First-principles data

crystal & space group & case & functional & remark & result \\
\hline
Bi$_2$MgO$_6$ & P4$_2$/mnm & substitutional zinc impurity at the bismuth site, sublattice concentration 1/8 & r²SCAN & - & net spin moment of the cell 2.999 μB; largest spin moment on one atom 0.426 μB \\
GaLiK$_2$F$_6$ & Fm$\bar{3}$m & substitutional zinc impurity at the gallium site, sublattice concentration 1/4 & r²SCAN & - & net spin moment of the cell 1 μB; largest spin moment on one atom 0.266 μB \\
TiLiP$_2$O$_7$ & P2$_1$ & substitutional silicon impurity at the phosphorus site (site 2 of 2), sublattice concentration 1/8 & mBEEF & - & net spin moment of the cell 3 μB; largest spin moment on one atom 0.876 μB \\
U3H2O10 & P-1 & F substituting for O (site 5 of 5), 1 in 20 & PBEsol & - & net spin moment of the cell 1 μB; largest spin moment on one atom 0.504 μB \\
orthorhombic CuGeO3 & Pmma & Co substituting for Ge, 1 in 6 & r2SCAN+rVV10 & not the ground state; doubtful: the moment doesn't fit the electron count, so bands are partly filled on this k-mesh & net spin moment of the cell 9.286 μB; largest spin moment on one atom 2.862 μB \\
V$_2$ZrO$_7$ & Pa$\bar{3}$ & substitutional titanium impurity at the vanadium site, sublattice concentration 1/8 & AM05 & - & net spin moment of the cell 0.999 μB; largest spin moment on one atom 0.214 μB \\
In5GaP3As3 & Pm & Cd substituting for In (site 2 of 5), 1 in 10 & r²SCAN & doubtful & net spin moment of the cell 0.393 μB; largest spin moment on one atom 0.067 μB \\
ordered TiBr$_{0.5}$I$_{2.5}$ & Amm2 & substitutional selenium impurity at the iodine site (site 2 of 3), sublattice concentration 1/20 & r2SCAN+D3(BJ)-ATM & doubtful: the cells may differ in a second way, such as a distortion that only some of them made, so their differences needn't come from the stated change & net spin moment of the cell 3 μB; largest spin moment on one atom 0.891 μB \\
TiNa$_2$F$_6$ & P$\bar{3}$1m & neutral antisite titanium on the sodium sublattice, 27-atom supercell & PBEsol+SOC & - & net spin moment of the cell 2.999 μB; largest spin moment on one atom 1.041 μB; largest orbital moment on one atom, in size 0.039 μB \\
TaLi$_6$KO$_6$ & R$\bar{3}$m & neutral missing tantalum atom, 56-atom supercell & r2SCAN+D3(BJ) & - & net spin moment of the cell 5 μB; largest spin moment on one atom 0.688 μB \\
Ir5Rh2Co7 & P3m1 & Pt substituting for Co (site 6 of 7), 14.3% Pt & PBEsol & doubtful & net spin moment of the cell 11.31 μB \\
vacancy-ordered double perovskite K2TiCl6 & Fm-3m & Ba substituting for K, 1 in 8 & LDA & - & net spin moment of the cell 1 μB; largest spin moment on one atom 0.231 μB \\
orthorhombic YLaO$_3$ & - & substitutional barium impurity at the yttrium site, doped with 25% barium & r2SCAN+D3(BJ)-ATM & - & net spin moment of the cell 1 μB; largest spin moment on one atom 0.499 μB \\
GaAgSe$_2$O$_8$ & C2/m & neutral antisite silver on the gallium sublattice, 48-atom supercell & AM05 & doubtful: the moment doesn't fit the electron count, so bands are partly filled on this k-mesh & net spin moment of the cell 1.885 μB; largest spin moment on one atom 0.534 μB \\
CuBC$_4$N$_4$ & P$\bar{4}$3m & substitutional zinc impurity at the carbon site, sublattice concentration 1/16 & r²SCAN & - & net spin moment of the cell 2 μB; largest spin moment on one atom 1.093 μB \\
β-V$_2$O$_5$ & P2$_1$/m & substitutional nickel impurity at the vanadium site (4-fold site), sublattice concentration 1/8 & r2SCAN+D3(BJ) & - & net spin moment of the cell 1 μB; largest spin moment on one atom 0.746 μB \\
LiN$_3$ & R$\bar{3}$m & substitutional oxygen impurity at the nitrogen site (1-fold site), sublattice concentration 1/24 & RS-DDH & - & net spin moment of the cell 1 μB \\
CuGaSi2O6 & R3 & neutral Ga-on-Si antisite (site 2 of 2), 40-atom cell & PBEsol & - & net spin moment of the cell 1 μB; largest spin moment on one atom 0.223 μB \\
Hf$_2$InCuO$_6$ & R3 & neutral missing copper atom, 70-atom supercell & r2SCAN+D3(BJ) & - & net spin moment of the cell 1 μB; largest spin moment on one atom 0.156 μB \\
Zr$_3$GeO$_8$ & I$\bar{4}$2m & substitutional lanthanum impurity at the zirconium site (4-fold site), sublattice concentration 1/6 & LDA & - & net spin moment of the cell 0.949 μB; largest spin moment on one atom 0.100 μB \\
InGaPAs & R3m & neutral As vacancy (site 2 of 4), 48-atom cell & r²SCAN & doubtful: the moment doesn't fit the electron count, so bands are partly filled on this k-mesh & net spin moment of the cell 0.750 μB; largest spin moment on one atom 0.072 μB \\
CSiO$_4$ & P2$_1$ & substitutional gallium impurity at the carbon site, sublattice concentration 1/4 & PBEsol & - & net spin moment of the cell 1 μB; largest spin moment on one atom 0.217 μB \\
Ba$_3$SSe$_2$ & C2/c & substitutional arsenic impurity at the sulfur site, sublattice concentration 1/6 & r2SCAN+rVV10 & - & net spin moment of the cell 1 μB; largest spin moment on one atom 0.663 μB \\
Al$_{11}$Co & P$\bar{3}$m1 & neutral interstitial boron atom, 48-atom supercell & HSE12s & doubtful & net spin moment of the cell 6.752 μB \\